Computed values

Q: What does r²SCAN give for interfacial Cr in the Cu(111)/Al$_2$O$_3$(0001) coincidence interface (alpha polymorph of Al$_2$O$_3$, Al-terminated) (lowest-energy site, one solute atom per 0.72 nm², 13:4 surface unit cell match, twist angle 13.9°, Al$_2$O$_3$ strain -4.2% and -4.2%) (remark: an idealized interface, with no sites tried inside the Al2O3)?
A: The minimum Cr-O distance from the solute is 1.95 Å, the minimum Cr-Cu distance from the solute is 2.35 Å, the q$_{Bader}$ of the Cr solute is 1.22 e, the Hirshfeld magnetic moment of the Cr solute is 3.02 μ_B and the V$_{Vor}$(Cr solute) is 11.6 Å^3.